Simulation summary

formula	symmetry	theory	result
C13H15N3O2S	P-1	r2SCAN+rVV10	electron effective mass 17.00 m_0
Zr8Fe3Cu	C222	r2SCAN	Cu-site V_zz -1.22 ×10²¹ V/m²; η of the EFG at Cu 0.38; Cu NQCC (absolute value) 6.48 MHz; highest ν_NQR(Cu) 3.31 MHz
CsKNpS3	C2/c	r2SCAN+rVV10	electron effective mass in a direction tilted 8 degrees from the c axis 4.0 m_0; b-axis electron effective mass 27 m_0; effective mass of conduction electrons along a direction inclined 8° to the reciprocal lattice vector a* 28 m_0
VMnFeCo	F-43m	r2SCAN	3d-projected electron count per V site in the occupied bands 3.9; normalized first moment of the occupied V 3d projected density of states about E_F -2.29 eV; 3d-projected electron count per Mn site in the occupied bands 5.8; normalized first moment of the occupied Mn 3d projected density of states about E_F -2.52 eV; 3d-projected electron count per Fe site in the occupied bands 6.7; normalized first moment of the occupied Fe 3d projected density of states about E_F -3.24 eV
ordered KNa0.5Li0.5S	Ibam	r2SCAN	theoretical smallest direct band-gap energy E_g,dir 3.43 eV
Ta14NbW	Cmmm	r2SCAN	ρ × λ (worst axis) 8.43 ×10⁻¹⁶ Ω m²
VAs3O9	Cc	r2SCAN+U	separation of the two highest valence bands in the VBM spin channel 0.07 eV
Ag3ReBr2Cl6	C2/m	r2SCAN+rVV10	4d-projected electron count per Ag site in the occupied bands 9.8; normalized first moment of the occupied Ag 4d projected density of states about E_F -2.73 eV; 5d-projected electron count per Re site in the occupied bands 5.0; normalized first moment of the occupied Re 5d projected density of states about E_F -3.65 eV; 4p-projected electron count per Br site in the occupied bands 5.5; normalized first moment of the occupied Br 4p projected density of states about E_F -2.50 eV